First-principles data

## HfZr5TiN7 (Cm), Cl substituting for N (site 2 of 7), 1 in 21
DFT (PBEsol) results
density of states within about 0.4 eV of the Fermi level: 0.351 states/eV per atom

## SrPt4Ge12 (Im-3), Ga substituting for Ge, 1 in 24
DFT (r2SCAN) results
density of states within about 0.4 eV of the Fermi level: 0.462 states/eV per atom